Relaxed structures from a DFT study of Ru(cyclo[CH2CHCHCHCHCH])(C6H6) adsorbed on Al/Ru-terminated RuAl(110)

They can include metastable forms and reference structures, such as a clean host or a free molecule. Learned potentials proposed many of the starting structures, and made any amorphous part.

A slab (Al56C12H13Ru57), relaxed in rev-vdW-DF2 with the first 56 atoms held:
138
Lattice="14.6617 0 0 -4.8872 12.0953 0 0 0 25" pbc="T T F"
Al 3.665 0 6
Al 10.996 0 6
Ru 1.222 0.864 6
Ru 8.553 0.864 6
Al 6.109 1.728 6
Al 13.44 1.728 6
Ru 3.665 2.592 6
Ru 10.996 2.592 6
Al 1.222 3.456 6
Al 8.553 3.456 6
Ru -1.222 4.32 6
Ru 6.109 4.32 6
Al 3.665 5.184 6
Al 10.996 5.184 6
Ru 1.222 6.048 6
Ru 8.553 6.048 6
Al -1.222 6.912 6
Al 6.109 6.912 6
Ru 3.665 7.776 6
Ru 10.996 7.776 6
Al 1.222 8.639 6
Al 8.553 8.639 6
Ru -1.222 9.503 6
Ru 6.109 9.503 6
Al -3.665 10.367 6
Al 3.665 10.367 6
Ru 1.222 11.231 6
Ru 8.553 11.231 6
Al 0 0 8.116
Al 7.331 0 8.116
Ru 4.887 0.864 8.116
Ru 12.218 0.864 8.116
Al 2.444 1.728 8.116
Al 9.774 1.728 8.116
Ru 0 2.592 8.116
Ru 7.331 2.592 8.116
Al 4.887 3.456 8.116
Al 12.218 3.456 8.116
Ru 2.444 4.32 8.116
Ru 9.774 4.32 8.116
Al 0 5.184 8.116
Al 7.331 5.184 8.116
Ru -2.444 6.048 8.116
Ru 4.887 6.048 8.116
Al 2.444 6.912 8.116
Al 9.774 6.912 8.116
Ru 0 7.776 8.116
Ru 7.331 7.776 8.116
Al -2.444 8.639 8.116
Al 4.887 8.639 8.116
Ru 2.444 9.503 8.116
Ru 9.774 9.503 8.116
Al 0 10.367 8.116
Al 7.331 10.367 8.116
Ru -2.444 11.231 8.116
Ru 4.887 11.231 8.116
Al 3.693 0.015 10.24
Al 10.998 0.007 10.204
Ru 1.222 0.839 10.2
Ru 8.558 0.882 10.194
Al 6.084 1.712 10.239
Al 13.445 1.729 10.205
Ru 3.655 2.602 10.223
Ru 11.005 2.594 10.204
Al 1.202 3.435 10.197
Al 8.57 3.474 10.199
Ru -1.242 4.32 10.204
Ru 6.123 4.313 10.21
Al 3.691 5.187 10.21
Al 10.978 5.177 10.204
Ru 1.213 6.028 10.192
Ru 8.547 6.061 10.21
Al -1.215 6.922 10.215
Al 6.092 6.898 10.229
Ru 3.671 7.802 10.202
Ru 10.996 7.76 10.211
Al 8.555 8.646 10.212
Ru -1.213 9.491 10.237
Ru 6.118 9.518 10.197
Al -3.672 10.341 10.2
Al 3.652 10.381 10.234
Ru 8.556 11.236 10.211
Al 1.218 8.655 10.303
Ru 1.22 11.236 10.252
Al 2.446 6.923 12.138
Al 7.388 0.053 12.273
Ru 12.226 0.866 12.302
Al 2.425 1.702 12.288
Al 9.8 1.734 12.317
Ru -0.015 2.59 12.298
Ru 7.376 2.651 12.264
Al 4.906 3.441 12.289
Ru 2.446 4.255 12.267
Ru 9.764 4.328 12.317
Al -0.015 5.173 12.297
Al 7.292 5.227 12.335
Ru 12.198 6.025 12.276
Al 9.759 6.914 12.342
Ru 7.318 7.796 12.291
Al -2.428 8.595 12.33
Al 4.89 8.667 12.281
Ru 9.781 9.499 12.318
Al -0.036 10.373 12.337
Ru -2.497 11.197 12.262
Ru 4.935 11.247 12.298
Al 14.647 0.006 12.35
Al 12.207 3.449 12.354
Ru 4.806 6.026 12.389
Al 7.347 10.367 12.35
Ru 0.042 7.706 12.512
Ru 4.868 0.886 12.602
Ru 2.429 9.539 12.554
C 3.281 6.77 14.092
H 2.075 4.931 14.283
C 3.192 8.259 14.3
Ru 1.444 11.207 14.34
C 0.726 6.665 14.44
H 4.232 6.364 14.506
C 4.013 0.862 14.639
C 5.104 1.778 14.588
C 0.666 8.092 14.554
C 1.915 8.888 14.551
C 2.081 5.995 14.666
H 2.993 1.232 14.803
H 4.928 2.851 14.753
H 4.062 8.723 14.779
H 7.29 1.842 14.885
H -0.102 6.116 14.903
C 6.398 1.225 15.053
H -0.188 8.544 15.068
H -1.336 10.866 15.159
C -0.549 11.627 15.202
H 1.995 9.67 15.381
H 2.204 5.873 15.765
C 6.428 0.308 16.154
C 0.433 11.518 16.24
H 7.283 0.223 16.827
H 0.407 10.716 16.983

A slab (Al56C12H13Ru57), relaxed in rev-vdW-DF2 with the first 56 atoms held:
138
Lattice="14.6617 0 0 -4.8872 12.0953 0 0 0 25" pbc="T T F"
Al 3.665 0 6
Al 10.996 0 6
Ru 1.222 0.864 6
Ru 8.553 0.864 6
Al 6.109 1.728 6
Al 13.44 1.728 6
Ru 3.665 2.592 6
Ru 10.996 2.592 6
Al 1.222 3.456 6
Al 8.553 3.456 6
Ru -1.222 4.32 6
Ru 6.109 4.32 6
Al 3.665 5.184 6
Al 10.996 5.184 6
Ru 1.222 6.048 6
Ru 8.553 6.048 6
Al -1.222 6.912 6
Al 6.109 6.912 6
Ru 3.665 7.776 6
Ru 10.996 7.776 6
Al 1.222 8.639 6
Al 8.553 8.639 6
Ru -1.222 9.503 6
Ru 6.109 9.503 6
Al -3.665 10.367 6
Al 3.665 10.367 6
Ru 1.222 11.231 6
Ru 8.553 11.231 6
Al 0 0 8.116
Al 7.331 0 8.116
Ru 4.887 0.864 8.116
Ru 12.218 0.864 8.116
Al 2.444 1.728 8.116
Al 9.774 1.728 8.116
Ru 0 2.592 8.116
Ru 7.331 2.592 8.116
Al 4.887 3.456 8.116
Al 12.218 3.456 8.116
Ru 2.444 4.32 8.116
Ru 9.774 4.32 8.116
Al 0 5.184 8.116
Al 7.331 5.184 8.116
Ru -2.444 6.048 8.116
Ru 4.887 6.048 8.116
Al 2.444 6.912 8.116
Al 9.774 6.912 8.116
Ru 0 7.776 8.116
Ru 7.331 7.776 8.116
Al -2.444 8.639 8.116
Al 4.887 8.639 8.116
Ru 2.444 9.503 8.116
Ru 9.774 9.503 8.116
Al 0 10.367 8.116
Al 7.331 10.367 8.116
Ru -2.444 11.231 8.116
Ru 4.887 11.231 8.116
Al 3.667 0.004 10.203
Ru 1.223 0.87 10.208
Ru 8.533 0.868 10.2
Al 6.083 1.712 10.191
Al 13.444 1.733 10.183
Ru 3.65 2.595 10.21
Ru 11.001 2.587 10.227
Al 1.214 3.464 10.209
Al 8.585 3.468 10.232
Ru -1.225 4.333 10.219
Ru 6.1 4.299 10.205
Al 3.681 5.2 10.238
Ru 8.556 6.044 10.239
Ru 1.226 6.055 10.215
Al -1.239 6.909 10.215
Ru 3.667 7.771 10.21
Ru 10.997 7.791 10.215
Al 1.229 8.64 10.194
Al 8.551 8.638 10.203
Ru -1.212 9.503 10.208
Ru 6.119 9.493 10.203
Al -3.655 10.381 10.205
Al 3.671 10.371 10.201
Ru 1.221 11.224 10.205
Ru 8.56 11.238 10.203
Al 6.098 12.086 10.201
Al 10.996 5.188 10.303
Al 6.113 6.9 10.277
Al 7.304 5.041 12.248
Ru 12.271 0.838 12.269
Ru 4.878 0.863 12.308
Al 9.779 1.69 12.29
Ru 7.318 2.483 12.267
Ru -0.024 2.55 12.291
Al 4.877 3.461 12.322
Al 12.188 3.479 12.278
Ru 2.431 4.305 12.298
Al 0.006 5.162 12.329
Al 2.473 6.881 12.334
Al 9.878 6.897 12.309
Ru 0.038 7.776 12.279
Al 4.898 8.63 12.275
Al -2.422 8.663 12.323
Ru 2.452 9.483 12.292
Ru 9.781 9.524 12.28
Al 0.014 10.357 12.342
Al 7.318 10.372 12.314
Ru -2.412 11.239 12.303
Ru 4.88 11.22 12.303
Al 2.43 12.039 12.342
Al -4.847 12.066 12.342
Al 2.439 1.735 12.354
Ru 7.428 7.807 12.393
Ru 9.778 4.264 12.526
Ru -2.39 6.101 12.493
Ru 4.932 6.069 12.533
Ru 8.227 6.22 14.199
C 11.038 3.568 14.35
H 10.897 2.502 14.584
H 13.239 3.468 14.58
C -2.063 5.541 14.596
C 11.437 6.386 14.62
C 5.247 6.88 14.602
C 5.323 5.459 14.657
C 9.91 4.392 14.767
H 6.527 8.686 14.802
C 12.378 4.085 14.916
H 4.332 7.383 14.933
H 11.587 7.428 14.918
C 6.517 7.596 14.917
H 4.458 4.89 15.013
H -1.129 5.969 14.976
H 6.782 3.837 15.054
C 6.652 4.926 15.091
C 10.141 5.797 15.109
H 9.128 3.86 15.315
H 12.324 3.939 16.018
C 7.335 7.072 15.976
C 7.366 5.652 16.103
H 9.985 6.068 16.167
H 7.947 7.721 16.605
H 7.998 5.161 16.845

A slab (Al56C12H13Ru57), relaxed in rev-vdW-DF2 with the first 56 atoms held:
138
Lattice="14.6617 0 0 -4.8872 12.0953 0 0 0 25" pbc="T T F"
Al 3.665 0 6
Al 10.996 0 6
Ru 1.222 0.864 6
Ru 8.553 0.864 6
Al 6.109 1.728 6
Al 13.44 1.728 6
Ru 3.665 2.592 6
Ru 10.996 2.592 6
Al 1.222 3.456 6
Al 8.553 3.456 6
Ru -1.222 4.32 6
Ru 6.109 4.32 6
Al 3.665 5.184 6
Al 10.996 5.184 6
Ru 1.222 6.048 6
Ru 8.553 6.048 6
Al -1.222 6.912 6
Al 6.109 6.912 6
Ru 3.665 7.776 6
Ru 10.996 7.776 6
Al 1.222 8.639 6
Al 8.553 8.639 6
Ru -1.222 9.503 6
Ru 6.109 9.503 6
Al -3.665 10.367 6
Al 3.665 10.367 6
Ru 1.222 11.231 6
Ru 8.553 11.231 6
Al 0 0 8.116
Al 7.331 0 8.116
Ru 4.887 0.864 8.116
Ru 12.218 0.864 8.116
Al 2.444 1.728 8.116
Al 9.774 1.728 8.116
Ru 0 2.592 8.116
Ru 7.331 2.592 8.116
Al 4.887 3.456 8.116
Al 12.218 3.456 8.116
Ru 2.444 4.32 8.116
Ru 9.774 4.32 8.116
Al 0 5.184 8.116
Al 7.331 5.184 8.116
Ru -2.444 6.048 8.116
Ru 4.887 6.048 8.116
Al 2.444 6.912 8.116
Al 9.774 6.912 8.116
Ru 0 7.776 8.116
Ru 7.331 7.776 8.116
Al -2.444 8.639 8.116
Al 4.887 8.639 8.116
Ru 2.444 9.503 8.116
Ru 9.774 9.503 8.116
Al 0 10.367 8.116
Al 7.331 10.367 8.116
Ru -2.444 11.231 8.116
Ru 4.887 11.231 8.116
Al 3.67 0.007 10.215
Ru 1.226 0.867 10.21
Ru 8.541 0.882 10.2
Al 6.08 1.717 10.185
Al 13.446 1.717 10.222
Ru 3.649 2.609 10.208
Ru 11.013 2.59 10.202
Al 1.211 3.451 10.201
Al 8.56 3.466 10.171
Ru -1.221 4.314 10.213
Ru 6.09 4.32 10.203
Al 3.684 5.218 10.245
Al 11.008 5.191 10.199
Ru 1.223 6.034 10.213
Ru 8.559 6.053 10.206
Al -1.22 6.911 10.208
Ru 3.66 7.773 10.212
Ru 11.003 7.795 10.192
Al 1.216 8.627 10.208
Al 8.528 8.618 10.243
Ru -1.222 9.505 10.213
Ru 6.123 9.512 10.249
Al -3.661 10.381 10.202
Al 3.683 10.391 10.233
Ru 1.214 11.215 10.194
Ru 8.545 11.216 10.242
Al 6.095 12.087 10.247
Al 6.109 6.922 10.304
Ru 7.329 2.589 12.232
Al 7.331 5.173 12.187
Al 4.858 8.653 12.222
Al 0.011 0.005 12.348
Ru 12.254 0.843 12.318
Ru 4.903 0.893 12.306
Al 2.46 1.719 12.349
Al 9.79 1.724 12.264
Ru 0.032 2.6 12.312
Al 4.861 3.491 12.31
Ru 2.424 4.308 12.291
Ru 9.791 4.27 12.263
Al -0.002 5.185 12.345
Ru -2.432 6.031 12.302
Al 2.446 6.893 12.341
Al 9.838 6.91 12.26
Ru -0.006 7.771 12.306
Al -2.442 8.635 12.344
Ru 2.402 9.495 12.281
Ru 9.796 9.514 12.276
Al -0.009 10.383 12.348
Ru -2.441 11.234 12.307
Al 2.412 12.081 12.259
Al 12.236 3.431 12.356
Al 7.279 10.316 12.448
Ru 4.842 11.293 12.523
Ru 4.903 6.107 12.572
Ru 7.423 7.724 12.573
C 7.475 6.113 14.226
C 9.911 0.457 14.342
H 8.322 5.397 14.255
H 12.128 0.547 14.402
H 9.547 1.506 14.394
C 6.131 5.495 14.363
Ru 5.838 9.305 14.426
C 3.972 11.592 14.54
H 6.114 4.422 14.589
H 2.942 11.984 14.575
C 7.756 7.388 14.835
C 5.081 6.304 14.898
H 8.801 7.641 15.027
C 11.237 0.286 15.052
H 4.156 5.805 15.196
C 4.189 10.414 15.376
C 5.424 7.505 15.64
C 6.515 10.988 15.614
C 6.784 7.947 15.736
H 3.304 9.838 15.664
H 11.309 1.022 15.883
H 7.478 10.815 16.109
C 5.363 10.346 16.182
H 4.718 7.782 16.428
H 7.146 8.455 16.635
H 5.4 9.758 17.102

A slab (Al56C12H13Ru57), relaxed in rev-vdW-DF2 with the first 56 atoms held:
138
Lattice="14.6617 0 0 -4.8872 12.0953 0 0 0 25" pbc="T T F"
Al 3.665 0 6
Al 10.996 0 6
Ru 1.222 0.864 6
Ru 8.553 0.864 6
Al 6.109 1.728 6
Al 13.44 1.728 6
Ru 3.665 2.592 6
Ru 10.996 2.592 6
Al 1.222 3.456 6
Al 8.553 3.456 6
Ru -1.222 4.32 6
Ru 6.109 4.32 6
Al 3.665 5.184 6
Al 10.996 5.184 6
Ru 1.222 6.048 6
Ru 8.553 6.048 6
Al -1.222 6.912 6
Al 6.109 6.912 6
Ru 3.665 7.776 6
Ru 10.996 7.776 6
Al 1.222 8.639 6
Al 8.553 8.639 6
Ru -1.222 9.503 6
Ru 6.109 9.503 6
Al -3.665 10.367 6
Al 3.665 10.367 6
Ru 1.222 11.231 6
Ru 8.553 11.231 6
Al 0 0 8.116
Al 7.331 0 8.116
Ru 4.887 0.864 8.116
Ru 12.218 0.864 8.116
Al 2.444 1.728 8.116
Al 9.774 1.728 8.116
Ru 0 2.592 8.116
Ru 7.331 2.592 8.116
Al 4.887 3.456 8.116
Al 12.218 3.456 8.116
Ru 2.444 4.32 8.116
Ru 9.774 4.32 8.116
Al 0 5.184 8.116
Al 7.331 5.184 8.116
Ru -2.444 6.048 8.116
Ru 4.887 6.048 8.116
Al 2.444 6.912 8.116
Al 9.774 6.912 8.116
Ru 0 7.776 8.116
Ru 7.331 7.776 8.116
Al -2.444 8.639 8.116
Al 4.887 8.639 8.116
Ru 2.444 9.503 8.116
Ru 9.774 9.503 8.116
Al 0 10.367 8.116
Al 7.331 10.367 8.116
Ru -2.444 11.231 8.116
Ru 4.887 11.231 8.116
Ru 1.225 0.851 10.22
Ru 8.563 0.884 10.206
Al 6.078 1.715 10.232
Al 13.448 1.719 10.209
Ru 3.661 2.596 10.227
Ru 11.012 2.588 10.211
Al 1.219 3.45 10.183
Al 8.579 3.471 10.191
Ru -1.222 4.313 10.208
Ru 6.129 4.315 10.2
Al 3.676 5.193 10.201
Al 10.995 5.179 10.203
Ru 1.215 6.04 10.203
Ru 8.554 6.054 10.205
Al -1.232 6.898 10.205
Al 6.104 6.907 10.201
Ru 3.656 7.785 10.203
Ru 10.987 7.775 10.208
Al 1.223 8.64 10.203
Al 8.546 8.639 10.194
Ru -1.222 9.487 10.215
Ru 6.107 9.507 10.21
Al -3.647 10.37 10.215
Ru 1.219 11.234 10.239
Ru 8.549 11.224 10.215
Al 6.094 12.078 10.238
Al 3.662 10.378 10.277
Al -1.221 12.09 10.303
Al 7.359 0.14 12.249
Al -0.006 0.022 12.329
Ru 12.231 0.878 12.299
Al 2.476 1.704 12.278
Al 9.785 1.722 12.322
Ru 0.026 2.634 12.291
Ru 7.344 2.699 12.267
Al 4.883 3.493 12.29
Ru 2.392 4.345 12.269
Ru 9.785 4.32 12.308
Al -0.04 5.213 12.342
Al 7.345 5.239 12.342
Ru 12.187 6.039 12.303
Ru 4.896 6.057 12.303
Al 2.457 6.905 12.313
Al 9.761 6.922 12.342
Ru -0.006 7.755 12.28
Ru 7.323 7.795 12.292
Al -2.465 8.615 12.324
Al 4.877 8.646 12.274
Ru 9.738 9.503 12.279
Al -0.103 10.382 12.309
Al 7.302 10.397 12.334
Al 12.223 3.447 12.354
Ru 2.346 9.469 12.392
Ru 4.887 0.919 12.526
Ru -2.497 11.179 12.496
Ru 4.843 11.206 12.532
Ru 1.548 11.055 14.199
C 3.634 1.621 14.351
H 1.434 1.729 14.581
H 3.778 2.686 14.584
C 4.525 10.375 14.597
C -1.663 10.9 14.624
C -2.82 11.749 14.598
C 4.459 11.795 14.66
C 4.759 0.793 14.767
H 3.234 8.576 14.791
C 2.292 1.109 14.917
C 3.25 9.666 14.909
H -1.816 9.858 14.923
H 5.436 9.863 14.924
H 10.216 0.261 15.019
H -3.756 11.325 14.979
C 8.021 0.24 15.098
H 7.899 1.33 15.065
C -0.364 11.484 15.111
H 5.544 1.322 15.313
H 2.348 1.255 16.019
C 2.436 10.19 15.972
C 2.415 11.61 16.106
H -0.209 11.214 16.169
H 1.821 9.542 16.599
H 6.674 0.006 16.851
